bare Co(0001) slab, surface Co atom (bonded to 9 Co, and to 2 C of the adsorbate; 0.2 Å above the adsorbate-free surface's top heavy atom) beside the adsorbed product of the step ZnEt* → Zn* + Et* (earlier: ZnEt2 dissociates at its bond to Et), θ = 1.19 nm⁻² by r²SCAN+rVV10 (remark: the product may have lower forms) -> shortest Co–Co bond length 2.47 angstrom, longest Co-Co bond distance 2.51 angstrom, shortest surface–adsorbate Co–C distance 2.17 angstrom, maximum Co–C bond distance to the adsorbate 2.39 angstrom